{"compound": "Ca2HfZrSb2", "space_group": "P-4m2", "method": "r²SCAN+rVV10", "enthalpy of formation [eV/atom]": -0.87}
{"compound": "OsIr3Al4", "space_group": "I4/mmm", "method": "r²SCAN", "mass per unit volume [g/cm^3]": 13.57, "energy above the lowest-energy combination of other phases [meV per atom]": -8, "cohesive energy per atom [eV/atom]": 6.43, "DOS(E_F) [per eV per atom]": 0.14}
{"compound": "KSr2Br5", "space_group": "I4/mcm", "system": "H interstitial", "method": "r²SCAN, against HSE06's band edges", "donor level of interstitial hydrogen below the conduction-band minimum [eV]": 2.44, "E_A − E_V [eV]": 3.03, "depth of the defect's deepest level from the nearer band edge [eV]": 2.44}
{"compound": "PbZnF6(01-12)", "space_group": "R-3", "system": "against: GaN", "method": "band alignment in DD-RSH-CAM (as a correction to r²SCAN+rVV10)", "DD-RSH-CAM barrier height Φ_e for electrons coming from GaN [eV]": -3.63, "hole injection barrier from GaN (DD-RSH-CAM) [eV]": 7.39, "limiting band offset for confining carriers in GaN (DD-RSH-CAM) [eV]": -3.63}
{"compound": "CaLa3(111)", "space_group": "Pm-3m", "method": "GGA-PBE", "surface formation energy [J/m^2]": 0.68}
{"compound": "TbNiZn", "space_group": "P-62m", "system": "(11-21) surface, no spin", "method": "r²SCAN", "surface formation energy [J/m^2]": 1.26}
{"compound": "La2PBr2", "space_group": "P-3m1", "method": "vdW-DF3-opt2", "net spin moment [Bohr magnetons per atom]": 0.00}
{"compound": "CuFe2S6", "space_group": "P21/c", "method": "r²SCAN+rVV10", "enthalpy of formation [eV/atom]": -0.40}
{"compound": "ZrP2S6", "space_group": "P42/m", "method": "vdW-DF3-opt2", "enthalpy of formation [eV/atom]": -0.70}
{"compound": "V2Si2O9", "space_group": "Cm", "method": "r²SCAN", "mass per unit volume [g/cm^3]": 2.06, "cohesive energy per atom [eV/atom]": 6.08}
{"compound": "Ni3Sb2Se2", "space_group": "P-3m1", "system": "(0001) surface, no spin", "method": "r²SCAN", "surface formation energy [J/m^2]": 0.12}
{"compound": "ZrN (B1) at N richness 0.33", "method": "GGA-PBE", "mean work function [eV]": 2.28, "spread of work function values [meV]": 132}
{"compound": "CsNi4S4(010)", "space_group": "Cmmm", "system": "no spin", "method": "GGA-PBE", "surface formation energy [J/m^2]": 0.17}
{"compound": "LiSr2Cu3Se4", "space_group": "Pm", "method": "HSE", "calculated minimum direct band gap [eV]": 2.05}
{"compound": "AcRhGe", "space_group": "Pnma", "method": "r²SCAN", "atomic volume [Å3/atom]": 22.2}
{"compound": "BaLaRh2Si2", "space_group": "Pmma", "method": "r²SCAN+rVV10", "atomic volume [Å3/atom]": 22.2}